At the MS-PBEl level, CrIr7 (Fm-3m) (+3% biaxial strain in the (111) plane) shows a volume of 14.4 Å³/atom.
At the r2SCAN level, eta-AuSn4 (Ccce) (+4.5% shear strain between [010] and [001]) (remark: doubtful) shows an energy relative to the unstrained cell of 1.879 meV/atom.
According to HSE06, Sb2PBi (I-42d) has a calculated band gap of 0.00 eV.
At the HSE06 level, SnHgSe2 (I-42d) shows a formation energy of -0.19 eV/atom.
According to PBEsol, Rh2Ni (P-3m1) has a formation energy of 0.05 eV/atom.
According to HSE06, La3Au2Si4 (C2/m) has a volume of 22.7 Å³/atom.
At the GFN1-xTB (tight binding) level, HfTi3O8 (C2/m) shows a calculated band gap of 1.41 eV.
At the PBEsol+DMFT level, La3NiGa5 (P-62m) shows a largest lasting moment of a d shell in the paramagnet of 0.066 μB, a largest instantaneous moment of a d shell of 1.034 μB and a mass enhancement of the quasiparticles of 1.080.
According to rVV10, n-butane (C4H10) (remark: doubtful) has a hole mass (harmonic mean over directions) of 3.534 m_e.
According to r2SCAN, LiBi (P4/mmm) has a lattice constant a of 3.344 Å, a density of 7.584 g/cm³, a mean distance to the nearest neighbour of 3.172 Å and a shortest distance from Bi to another atom of 3.172 Å. Measurements on LiBi (P4/mmm) find a = 3.368, c = 4.256 Å (CuAu (L1_0) type, room-temperature modification, 2-atom tetragonal cell) and a density of 7.43 g/cm³ (tetragonal, X-ray).
According to PBEsol, VCoGe2 (P4/nmm) (-0.5% biaxial strain in the (001) plane) has a volume of 13.2 Å³/atom.
At the SevenNet-l3i5 (machine-learned potential) level, Ca6SnSiO2 (P4/mmm) shows a shear modulus (Hill average) of 34.75 GPa, a Young's modulus (Hill average) of 87.68 GPa, an elastic constant C11 of 111.0 GPa, an elastic constant C12 of 32.84 GPa, an elastic constant C13 of 40.59 GPa and an elastic constant C33 of 101.5 GPa.
At the LDA level, a freestanding sheet of Au3Ga3Se4Te2 (remark: doubtful: it includes the strain energy of another functional's geometry) shows a formation energy of -0.12 eV/atom.
According to r2SCAN, Au2Cu (Cmcm) (-1% biaxial strain in the (001) plane) has a lattice constant a of 3.614 Å, a lattice constant b of 12.24 Å, a lattice constant c of 4.225 Å, a density of 16.26 g/cm³, a mean distance to the nearest neighbour of 2.652 Å and a shortest distance from Au to its first shell of neighbours of 2.645 Å.
According to HSE12s, ZrMoWO8 (Cm) (at 6 GPa) has a calculated band gap of 4.63 eV.
At the HSE06 level, BaSrAg2Sb2 (P-3m1) shows a calculated band gap of 0.49 eV.